DFT results

- CoRhCu2Al4 in Cmm2: LDA (remark: doubtful: it includes the strain energy of another functional's geometry) formation energy referenced to the Cmme phases of RhCuAl2 and CoCuAl2 10.53 meV/atom